Computed values

When Ag at a Σ = 13 (431)[-111] symmetric tilt GB in face-centred cubic Cu (one solute atom per 0.98 nm²) is calculated with r2SCAN (remark: not checked against measurements), the free-surface segregation energy, ΔE_seg^FS, relative to substitutional solute in bulk Cu, for the lowest-energy site on either fracture surface (negative = segregation favored) is -0.86 eV. We ran r2SCAN on silver at the coincidence-lattice interface between the (001) faces of Cu and TiN (one solute atom per 0.83 nm², matched at 13:9 surface cells, rotated by 33.7°, TiN strained by 1.5% and 1.5%) (remark: not checked against measurements; an idealized interface, with no sites tried inside the TiN) and found that its surface segregation energy, substitutional solute in bulk Cu to the TiN fracture surface, negative if bound is 1.06 eV.